1. LuPtAs (P-6m2, No. 187), (11-22) surface: r2SCAN surface energy 1.0 J/m2
2. Tm3Pd3Ga8 (Immm, No. 71), (011) surface: r2SCAN surface energy 1.4 J/m2
3. La2ScAlO6 (P21/c), (110) surface: r2SCAN surface energy 1.4 J/m2
4. Hf2W3Al (R-3m), (11-23) surface: r2SCAN surface energy 2.6 J/m2
5. Mo3B2S9 (P-62m, No. 189), (10-13) surface: r²SCAN+rVV10 surface energy 0.9 J/m2
6. ordered CuAlTe1.5S0.5 (C2, No. 5), (001) surface: r²SCAN+rVV10 surface energy 0.6 J/m2
7. LiCuGa2O4 (P-3m1, No. 164), (01-12) surface: r2SCAN surface energy 0.9 J/m2
8. ordered TaRu2Sn0.5Ge0.5 (I4_1/amd, No. 141), (102) surface: r2SCAN surface energy 1.6 J/m2